Crystal	Symmetry	Case	Method	Lowest optical phonon frequency at Γ (imaginary shown as negative) [1/cm]
Br2 Cl1 In1 Mg1	P4/mmm, tetragonal	+1% uniaxial strain parallel to [110]	GGA-PBEsol	-29.69